Simulation summary

(111) face of bare copper, ordered monolayer of the phosphonic acid C6H7O3P (R-PO(OH)2 → RPO3H* + ½ H2, R = phenyl), 5.21 molecules per nm², 2 per cell
functional: optB88-vdW on rev-vdW-DF2 geometries
remark: not checked against measurements
reaction energy per molecule relative to the uncoated surface and gas-phase molecules (negative = favorable): -1.46 eV

bare W(110), ordered monolayer of the phosphonic acid C18H39O3P (R-PO(OH)2 → RPO3* + H2, R = octadecyl), 4.04 molecules per nm², 2 per cell
functional: rev-vdW-DF2
remark: not checked against measurements
reaction energy per molecule relative to the uncoated surface and gas-phase molecules (negative = favorable): -4.81 eV
grafting energy per unit area from the vapour onto the ungrafted surface (negative = favourable): -19.4 eV/nm²
bare-substrate work function: 5.06 eV

(0001) face of bare ruthenium, ordered monolayer of the alcohol C18H38O (R-OH → RO* + ½ H2, R = octadecyl), 5.29 molecules per nm², 1 per cell
functional: BEEF-vdW on rev-vdW-DF2 geometries
remark: not checked against measurements
reaction energy per molecule relative to the uncoated surface and gas-phase molecules (negative = favorable): -1.78 eV
bare-substrate work function: 5.23 eV

clean alpha-Al2O3 (0001), ordered monolayer of the thiol C11H24OS (R-SH → RS* + H*, R = 11-hydroxyundecyl, H* on a surface anion), 3.41 molecules per nm², 2 per cell
functional: optB88-vdW on rev-vdW-DF2 geometries
remark: not checked against measurements
reaction energy per molecule relative to the uncoated surface and gas-phase molecules (negative = favorable): -2.80 eV